crystal  symmetry  system  functional  remark  result
SiGeS4  I-4  -3% biaxial strain in the (100) plane, other dimensions held  PBEsol  doubtful: two programs disagree under PBEsol  directionally averaged hole effective mass (harmonic mean) 0.947 m0
2H-YCuO2  No. 194  -3% equibiaxial strain in (0001)  PBEsol  doubtful  directionally averaged hole effective mass (harmonic mean) 7.586 m0
CF2OS  No. 14  -0.75% equibiaxial strain in (010)  r2SCAN+D3(BJ)  doubtful  directionally averaged hole effective mass (harmonic mean) 3.397 m0
Al4InP2Sb3  No. 44  under uniaxial strain of +1.5% in the [001] direction  PBEsol  -  directionally averaged hole effective mass (harmonic mean) 0.189 m0; strain energy Es 1.070 meV per atom; axial stress under uniaxial loading (tensile positive) 0.888 GPa
C2Cl4N3P  No. 63  under biaxial strain of +1% in the (001) plane, other dimensions fixed  rVV10  -  directionally averaged hole effective mass (harmonic mean) 1.818 m0; strain energy Es 0.475 meV per atom; mean in-plane stress (negative in compression) 0.390 GPa
Cs2ScAgF6  Fm-3m  -  r2SCAN+rVV10  -  directionally averaged hole effective mass (harmonic mean) 2.817 m0
In6GaAlN8  No. 156  +2.4% equibiaxial strain in (0001)  r2SCAN  -  directionally averaged hole effective mass (harmonic mean) 0.249 m0; strain energy Es 14.32 meV per atom; mean in-plane stress (negative in compression) 6.620 GPa
Rb2GeBr2I2  No. 139  -  LDA (VWN)  -  directionally averaged hole effective mass (harmonic mean) 0.180 m0
C10H8N2  No. 14  under 3 GPa pressure  r2SCAN+D3(BJ)  -  directionally averaged hole effective mass (harmonic mean) 2.442 m0
Bi2GaS4I  No. 12  same cell size and shape as Bi2InS4I  HLE17  doubtful  directionally averaged hole effective mass (harmonic mean) 1.046 m0
MgCdS2  No. 156  under biaxial strain of +2% in the (10-10) plane, other dimensions fixed  GLLB-SC  -  directionally averaged hole effective mass (harmonic mean) 0.641 m0
C10H8N2O2S  No. 2  -  PBEsol+D3(BJ)  doubtful  directionally averaged hole effective mass (harmonic mean) 3.793 m0
BaHfAs2O8  No. 164  same cell size and shape as BaHfP2O8  r2SCAN  doubtful: two programs disagree under PBEsol  directionally averaged hole effective mass (harmonic mean) 8.374 m0
Cs2ScI5  P4/mmm  -  optB86b-vdW  doubtful  directionally averaged hole effective mass (harmonic mean) 0.955 m0
Bi12HfO20  No. 197  -  TPSS  -  directionally averaged hole effective mass (harmonic mean) 0.916 m0
BiSbO4  No. 141  -  LAK  -  directionally averaged hole effective mass (harmonic mean) 0.756 m0
SiH8  I-4m2  at 1 GPa  vdW-DF  doubtful  directionally averaged hole effective mass (harmonic mean) 3.629 m0
sulvanite-type Cu3TaS4  -  -  MVS  -  directionally averaged hole effective mass (harmonic mean) 0.838 m0
NaHg2GaS4  No. 121  +0.75% equibiaxial strain in (001)  SOGGA  -  directionally averaged hole effective mass (harmonic mean) 0.321 m0; strain energy Es 0.298 meV per atom; mean in-plane stress (negative in compression) 0.274 GPa
Cd4Zn4Se7Te  No. 25  +1.5% shear, axes [001] and [100]  PBEsol+D3  -  directionally averaged hole effective mass (harmonic mean) 0.194 m0
MgCoC4N4Se4  No. 82  -  r2SCAN  doubtful  directionally averaged hole effective mass (harmonic mean) 2.659 m0
YTaN2O  No. 69  same cell size and shape as LaTaN2O  SCAN  -  directionally averaged hole effective mass (harmonic mean) 0.398 m0
Cd6MgZnS6Se2  No. 42  +1.2% equibiaxial strain in (010)  PBEsol  -  directionally averaged hole effective mass (harmonic mean) 0.303 m0; strain energy Es 1.795 meV per atom; mean in-plane stress (negative in compression) 1.088 GPa
C6Br6  No. 14  -  r2SCAN+D3(BJ)-ATM+SOC  -  directionally averaged hole effective mass (harmonic mean) 2.335 m0
beta-O  -  under biaxial strain of +2% in the (0001) plane, other dimensions fixed  TM  doubtful  directionally averaged hole effective mass (harmonic mean) 4.851 m0
C10H6Cl2N2S2  No. 2  under 3 GPa pressure  r2SCAN+D3(BJ)  -  directionally averaged hole effective mass (harmonic mean) 3.504 m0
Ne  Fm-3m  -  HSE06+D3  doubtful: two programs disagree under rVV10  directionally averaged hole effective mass (harmonic mean) 5.587 m0
LaRhH6  No. 166  -  vdW-DF3-opt1  -  directionally averaged hole effective mass (harmonic mean) 0.396 m0
GaAl2Bi3  P3m1  -  MGGAC  -  directionally averaged hole effective mass (harmonic mean) 0.052 m0
C8H9NSe  No. 2  +1.5% equibiaxial strain in (001)  r2SCAN+D3(BJ)  doubtful  directionally averaged hole effective mass (harmonic mean) 3.498 m0
PbZrP2O8  C2/m  -  rSCAN  doubtful  directionally averaged hole effective mass (harmonic mean) 3.332 m0
Cu4HF3  Pm-3m  -  MN12-L  doubtful  directionally averaged hole effective mass (harmonic mean) 0.747 m0